Calculations on ZnPt5 (space group C2/m) with hybrid DFT (HSE06) (remark: without LO-TO splitting) yield a top optical phonon of 197 cm-1. With MACE-MPA-0 (machine-learned potential), we obtain for Sc2HfAu (space group P4/mmm) (remark: without LO-TO splitting) a top optical phonon of 186 cm-1.